Crystal; Functional; Remark; Standard deviation over sites of the lowest single-hop barrier (charge 0, the O-O bond passes to another pair of O) [eV]
O_i in amorphous InGaZnO4 generated with a cooling rate of 270 K/ps; HSE06 (relaxed in HSE06); "a learned potential made the glass; not checked against measurements; it may sooner change its charge at most sites; a lower hop is often missed"; 0.21